Simulation summary

Compound  Symmetry  Theory  Overall weight of one spin axis in the CB-edge spin texture with the r2SCAN meta-GGA [%]  Valley splitting at the valence band maximum (r2SCAN) [meV]
ScInSb2B3N3Te6  P3  r²SCAN with spin-orbit coupling  50  77